bare Co(0001), ordered monolayer of the amine C10H6F17N (R-NH2 → RNH2*, R = 1H,1H,2H,2H-perfluorodecyl), 3.17 molecules per nm², 1 per cell by optB88-vdW on rev-vdW-DF2 geometries (remark: not checked against measurements) -> average reaction energy per adsorbate (uncoated surface and gas as reference, negative = favourable) -2.13 eV
monolayer H-MoTe2 on a polar monolayer of CuBiP2S6, √3×√3 on 1×1 cells, rotated by 30°, the polar layer strained to fit, the polar layer's dipole away from H-MoTe2, which lies on its side without the Cu by r2SCAN+rVV10 (remark: not checked against measurements) -> computed Eg 1.1 eV
amorphous indium gallium oxide with an atomic In:Ga ratio of 2:1, nearest metal to an H on metal at an O vacancy holding one H (charge +1) by LAK on r2SCAN geometries (remark: such values missed their lab check; a learned potential made the glass; some sites aren't minima in HSE06; some sites include a lasting rearrangement of the glass) -> average magnitude of C_Q(⁷¹Ga) over 14 such Ga sites 15.7 MHz, minimum absolute ⁷¹Ga quadrupolar coupling constant C_Q among 14 sites where that atom is Ga 7.0 MHz, greatest absolute value of e²qQ/h (C_Q) for ⁷¹Ga among 14 such sites occupied by gallium 24.6 MHz, 1σ scatter in the magnitude of C_Q(⁷¹Ga) over 14 sites occupied by Ga 6.3 MHz, mean magnitude of the ⁷¹Ga quadrupole coupling constant C_Q over the 7 sites bonded to 3 O and 1 H 19.8 MHz, mean magnitude of the ⁷¹Ga quadrupole coupling constant C_Q over the 6 sites bonded to 4 O and 1 H 12.5 MHz
amorphous InGaZnO_x (In/Ga/Zn molar ratio 3/1/1), O atom (bonded to 3 In and 1 Zn; 2.81 Å from the defect) at an O vacancy (charge 0; the missing O was bonded to 2 In, 1 Ga and 1 Zn; nearest metals Ga at 1.4 Å, In at 2.0 Å, In at 2.2 Å, Zn at 2.6 Å and Ga at 3.2 Å) by LAK on r2SCAN geometries (remark: such values missed their lab check; a learned potential made the glass; it may ionize in a larger cell) -> ¹⁷O quadrupole coupling C_Q (eQV_zz/h) -2.22 MHz
hexagonal GeO2, Co atom occupying a Ge lattice site, optimal growth conditions for doping, Co at -1.77 eV and Ge at -3.08 eV on a chemical-potential scale where the pure elements are 0 by r2SCAN with HSE06 band edges (remark: not converged with the cell's size; an unsure finite-size correction; not checked against measurements) -> formation energy at the VBM for charge state +4 -0.83 eV
Ru(0001) with no preadsorbed species, band of the up-and-down vibration of H bonded to three Ru (one mode per cell) at the reacting site after the step RuCp2 → C10H9Ru* + H* (RuCp2 dissociates at a C-H bond of a ring), simulation cell of 1.0 nm² by r2SCAN+rVV10 (remark: not checked against measurements; the product may have lower forms) -> out-of-plane IR intensity per cell 0.0 km/mol
amorphous Ta60Si15C25, melt-quenched, atoms at rest by r2SCAN + Kubo-Greenwood on PBEsol geometries (remark: this method missed its lab check on glasses; some light atoms bonded to each other; a learned potential made the glass) -> residual dc resistivity 187 μΩ-cm
4H-SiC, Ga–Ti defect pair (Ga_Si–Ti_Si), 4H polytype, charge 0, spin 1/2, on the hexagonal site of Si and the quasi-cubic site of Si, about Cs symmetry, nucleus: Si with 4 C at 1.85 to 1.90 Å, 1.85 Å from the atom with the most spin, mean of 2 alike by HSE06 (remark: probably depends on the cell's size) -> spin density integrated over the atom's Voronoi cell 0.000 electrons, local s-channel spin population (PAW-sphere projection) -0.002 electrons, p-orbital spin population in the atom's PAW sphere -0.003 electrons, d contribution to the site's PAW-sphere spin magnetisation 0.004 electrons
Ba/Mo co-substituted Pca2₁ ZrO2 (Ba on 3.12% of cation sites, Mo on 3.12% of cation sites), zero stress, single Zr30BaMoO64 SQS cell, homogeneous polarization switching with polar and spacer layers interchanged by PBEsol (remark: not checked against measurements) -> polarization switching barrier 27.9 meV per formula unit, reaction energy of polarization switching, E_final − E_initial, without dopant rearrangement 0.7 meV per formula unit, half of the polarisation reversal 2P_s along the c-axis 52.3 μC cm⁻²
bare, unpassivated (101) surface of the anatase polymorph of TiO2, C atom (bonded to O and 2 C; one of 2 alike) of intact adsorbed acetylacetone (enol), coverage 0.86 × 10¹⁴ cm⁻² by PBEsol ΔSCF on r2SCAN+rVV10 geometries (remark: not checked against measurements; less sure, as electrons probably drifted into a level that the hole pulls down) -> C 1s BE shift vs. C bound to O and 2 C in Hacac vapor, r(C–O) 1.25 Å, r(C–C) 1.43–1.50 Å 0.18 eV
H_i near the Al2O3/InP(001) interface with In termination, 1.5 Å into the InP from interface 2, the lower cation-terminated (001) face of InP against Al2O3, bonded to 1 P at charge +1, bonded to 2 In at charge -1 by r²SCAN (remark: one site in one model; shallow levels aren't counted) -> equilibrium defect charge state across the full band gap of InP 1 e
Ti substituting for one Co atom at a depth of 1.9 Å in Co/Si-terminated CoSi2(110), Ti displaced from the lattice site after relaxation by BEEF-vdW on rescaled rev-vdW-DF2 geometries (remark: the same calculation in rev-vdW-DF2 missed its lab check on pure metals; metastable, as the impurity lies lower away from the site; reference state: metastable, as the impurity lies lower away from the site) -> E_seg (vs. equivalent site 3.8 Å deep, negative when this site is preferred) -0.52 eV